Computed values

Calculations on Mo at the Al position (MoAl) in AlCTi₃ (R-3m, rhombohedral) (1 in 7) with r²SCAN+rVV10 yield an average DOS within approximately ±0.4 eV of the Fermi level of 0.562 states/eV per atom.
Calculations on neutral H at an interstitial site (Hᵢ) in AuSiY (Pnma, orthorhombic) (24-atom cell, from the pure elements) with BEEF-vdW (remark: doubtful: it includes the strain energy of another functional's geometry) yield a formation energy of 0.1 eV.
With DFT-PBEsol, we obtain for a neutral vacancy on the Y sublattice (VY) (site 3 of 3) in Pt₃Y₇ (P6₃mc, hexagonal) (40-atom cell) an average DOS within approximately ±0.4 eV of the Fermi level of 1.224 states/eV per atom.
With MACE-MPA-0 (machine-learned potential), we obtain for the (10-10) surface of Y3CoAl3Sn2 (P-62m) (12.4 Å film) a surface formation energy of 1.0 J/m2.
With SevenNet-0 (machine-learned potential), we obtain for LaO₂ScSe (Cmcm, orthorhombic) a heat of formation of -3.0 eV atom⁻¹.
With DFT-r2SCAN, we obtain for Cl at the S position (ClS) in a sheet of HfS₃Se₃Zr₂ (1 in 12) a lattice constant a of 6.460 angstrom, a thickness between the outermost atoms of 3.091 angstrom, an average distance from the dopant site to its 3 nearest neighbors of 2.733 angstrom and a relative change in area per atom of -0.407 %.
With SevenNet-l3i5 (machine-learned potential), we obtain for CoIrSr₂ (R3m, rhombohedral) a volume per atom of 32 A^3/atom.
With DFT-HSE06, we obtain for Bi at the Pb position (BiPb) (site 3 of 3) in CdPb₅S₆ (C2/m, monoclinic) (1 in 15) a substitution energy of 1.3 eV.
With DFT-HSE06, we obtain for the (010) surface of CrIr5 (Cmmm) (22.7 Å film) (remark: doubtful) an E_vac − E_F of 5.4 eV.
With DFT-r2SCAN, we obtain for BaFeLaO₆Sr (F-43m, cubic) (remark: not the ground state) a heat of formation of -2.7 eV atom⁻¹.
With DFT-HSE06, we obtain for the (110) Ba₄Bi₂S surface (C2/m, monoclinic) (8.9 Å film) an ionization energy of 3.1 eV.
With GAM, we obtain for Cl substituting for Se (next to 3 Cd and 1 Hg) in Cd4Hg3S5Se2 (Cm) (1 in 6) a substitution energy of -0.7 eV.
With DFT-HSE06, we obtain for Cu₄FeGa₆Mn (I4/mmm, tetragonal) a calculated electronic band gap of 0.0 eV.
With DFT-PBEsol, we obtain for NbVAs2Te2 (C2/c) an average DOS within approximately ±0.4 eV of the Fermi level of 0.702 states/eV per atom, a degree of spin polarisation around E_F of 31.57 %, a largest single-site spin moment (m_max) of 1.070 μ_B and a ΔH_mix relative to NbAsTe (Immm) and VAsTe (Immm) of 12.09 meV/atom.
Calculations on the (10-10) Sc₆Te₂Zn surface (P-62m, hexagonal) (6.7 Å film) with DFT-r2SCAN yield an E_vac − E_F of 3.2 eV.
Calculations on Ca2Pd3Ga (R-3m) with DFT-PBEsol yield an average DOS within approximately ±0.4 eV of the Fermi level of 0.382 states/eV per atom, a Voigt–Reuss–Hill shear modulus of 39.27 GPa, a modulus of elasticity (Hill average) of 104.0 GPa, an elastic constant C11 of 169.2 GPa, an elastic constant C12 of 58.83 GPa and an elastic constant C13 of 63.55 GPa.
With PET-OMat-S (machine-learned potential), we obtain for Au₂BaS₂Se₂Sn (C2, monoclinic) a volume per atom of 29 A^3/atom.
Calculations on Ga2GeTe (I-42d) with DFT-HSE06 yield a heat of formation of -0.3 eV atom⁻¹.
Calculations on a neutral vacancy on the P sublattice (VP) in GeNaP (P6₃mc, hexagonal) (24-atom cell, from the pure elements) with TM (remark: doubtful: it includes the strain energy of another functional's geometry) yield a formation energy of 1.8 eV.
With PET-OMat-S (machine-learned potential), we obtain for the (010) MgRb₂Se₄Zn₂ surface (C2/m, monoclinic) (4.0 Å film) a surface formation energy of 0.3 J/m2.
Calculations on LaPd₂Sb₂ (Cmme, orthorhombic) with rev-vdW-DF2 yield an average DOS within approximately ±0.4 eV of the Fermi level of 0.387 states/eV per atom.
Calculations on a neutral W vacancy (site 1 of 2) in W4Mo3 (C2/m) (28-atom cell, Mo-rich) with DFT-HSE06 (remark: doubtful: it includes the strain energy of another functional's geometry) yield a formation energy of 4.2 eV.
With DFT-r2SCAN, we obtain for the (10-10) surface of Zr3RuRh2 (P-3m1) (11.9 Å film) a ⟨d_NN⟩ of 2.697 angstrom, a geometric slab thickness excluding atomic radii of 10.55 angstrom and a minimum atomic pair distance r_min of 2.575 angstrom.
With DFT-r2SCAN, we obtain for Se at the S position (SeS) in S₄Ti₅ (I4/m, tetragonal) (1 in 12) an average DOS within approximately ±0.4 eV of the Fermi level of 0.724 states/eV per atom.